According to SevenNet-0 (machine-learned potential), TaCrO₄ [I4₁md, No. 109] (under biaxial strain of +3% in the (001) plane) has an E_strain of 18.82 meV atom⁻¹ and a ⟨σ∥⟩ (tension positive) of 8.568 GPa. At the CHGNet 0.3.0 (machine-learned potential) level, MnCoNi2 [Pmmm] (+1% uniaxial strain along [001]) shows an E_strain of 0.573 meV atom⁻¹ and a uniaxial stress (tension positive) of 1.498 GPa. At the SevenNet-l3i5 (machine-learned potential) level, MnFe2PdNi2 [Cm] (-1.2% biaxial strain in the (001) plane) shows an E_strain of 2.345 meV atom⁻¹ and a ⟨σ∥⟩ (tension positive) of -2.526 GPa. At the PBEsol level, AlN [Fm-3m, No. 225] (under biaxial strain of +2% in the (111) plane) shows an E_strain of 14.09 meV atom⁻¹ and a ⟨σ∥⟩ (tension positive) of 13.31 GPa.